Calculated properties

[PBEsol] Li2VNbO6 in Amm2, orthorhombic, using the Li2TaNbO6 cell parameters (remark: doubtful): directional harmonic mean hole mass ⟨1/mh*⟩⁻¹ = 3.334 m_e
[PBE] Ge3Sc2Se3Te3 in C2/m, monoclinic, at a pressure of 0.5 GPa (remark: doubtful: the gap is so narrow that the bands may be inverted): directional harmonic mean hole mass ⟨1/mh*⟩⁻¹ = 0.350 m_e
[LDA] Ba2SrZr3O9 in Cmmm, orthorhombic (remark: doubtful): directional harmonic mean hole mass ⟨1/mh*⟩⁻¹ = 1.206 m_e
[PBE] CdInAlO4 in R3m, rhombohedral: directional harmonic mean hole mass ⟨1/mh*⟩⁻¹ = 2.577 m_e
[PBEsol] Ge2Bi2Se5 in Cm, monoclinic (remark: doubtful: the gap is so narrow that the bands may be inverted): directional harmonic mean hole mass ⟨1/mh*⟩⁻¹ = 0.230 m_e
[mBJ] ordered Sn0.5Si0.5O2 in P2, monoclinic, +2% uniaxial strain parallel to [010]: directional harmonic mean hole mass ⟨1/mh*⟩⁻¹ = 7.888 m_e
[TPSS] ordered Mg0.5Zn0.5O in P4/mmm, tetragonal, +2% uniaxial strain parallel to [100] (remark: doubtful): directional harmonic mean hole mass ⟨1/mh*⟩⁻¹ = 0.747 m_e
[optB88-vdW] GeSc4Te7 in P-3m1: directional harmonic mean hole mass ⟨1/mh*⟩⁻¹ = 0.407 m_e
[PBEsol] SrCaTi2O6 in P4mm, tetragonal (remark: doubtful): directional harmonic mean hole mass ⟨1/mh*⟩⁻¹ = 1.373 m_e
[PBEsol] MgCdGeSiO6 in R3, rhombohedral: directional harmonic mean hole mass ⟨1/mh*⟩⁻¹ = 1.990 m_e
[optB88-vdW] GeSi2O6 in C222, orthorhombic, biaxial ε∥ = +2%, (100) plane (remark: doubtful): directional harmonic mean hole mass ⟨1/mh*⟩⁻¹ = 2.748 m_e
[PBE+D3(BJ)] CuSe2NbO7 in Cmcm, orthorhombic (remark: doubtful: the gap is so narrow that the bands may be inverted): directional harmonic mean hole mass ⟨1/mh*⟩⁻¹ = 2.275 m_e
[PBEsol] Pb2AlNbO6 in Amm2, orthorhombic: directional harmonic mean hole mass ⟨1/mh*⟩⁻¹ = 0.456 m_e
[GFN1-xTB (tight binding)] 4H-silicon carbide, biaxial ε∥ = -1.5%, (10-10) plane: directional harmonic mean hole mass ⟨1/mh*⟩⁻¹ = 0.906 m_e, energy difference ΔE with respect to the unstrained lattice = 7.386 meV per atom, average in-plane stress (σxx + σyy)/2 (tensile > 0) = -7.095 GPa; vs experiment: unstrained SiC (4H, P63mc): hole mass = 1 m_e (300 K)
[GLLB-SC] 8H-zinc sulfide, biaxial ε∥ = -1%, (0001) plane: directional harmonic mean hole mass ⟨1/mh*⟩⁻¹ = 0.475 m_e; vs experiment: unstrained ZnS (phase not stated): hole mass = 0.58 m_e (300 K, zincblende and wurtzite not distinguished)
[SCAN] ordered W0.5Mo0.5Se2, nanosheet: directional harmonic mean hole mass ⟨1/mh*⟩⁻¹ = 0.502 m_e
[LDA] Ti3SnC4 in P-43m, cubic: directional harmonic mean hole mass ⟨1/mh*⟩⁻¹ = 1.670 m_e
[PBEsol] TiSi2C3 in P3m1, trigonal (remark: doubtful): directional harmonic mean hole mass ⟨1/mh*⟩⁻¹ = 0.920 m_e
[PBE+D2] MoSTe in R3m, rhombohedral: directional harmonic mean hole mass ⟨1/mh*⟩⁻¹ = 0.896 m_e
[PBEsol] HfZr2O6 in C2, monoclinic (remark: doubtful): directional harmonic mean hole mass ⟨1/mh*⟩⁻¹ = 2.116 m_e
[r²SCAN] Mg2ZnO3 in P3m1, trigonal, biaxial ε∥ = -0.8%, (0001) plane: directional harmonic mean hole mass ⟨1/mh*⟩⁻¹ = 1.094 m_e, energy difference ΔE with respect to the unstrained lattice = 0.917 meV per atom, average in-plane stress (σxx + σyy)/2 (tensile > 0) = -1.560 GPa
[PBEsol] open-framework silicon (Si24), biaxial ε∥ = +1.5%, (100) plane: directional harmonic mean hole mass ⟨1/mh*⟩⁻¹ = 0.295 m_e, energy difference ΔE with respect to the unstrained lattice = 5.727 meV per atom, average in-plane stress (σxx + σyy)/2 (tensile > 0) = 2.785 GPa; vs experiment: unstrained Si (phase not stated): hole mass = 0.56 m_e (4.2 K)
[PBE] CdZnSSe in P3m1: directional harmonic mean hole mass ⟨1/mh*⟩⁻¹ = 0.340 m_e
[vdW-DF-C09] ordered Sn0.5Ge0.5S in Cc, monoclinic: directional harmonic mean hole mass ⟨1/mh*⟩⁻¹ = 0.326 m_e, energy per atom referenced to the Pmn21 atomic arrangement = -1.492 meV per atom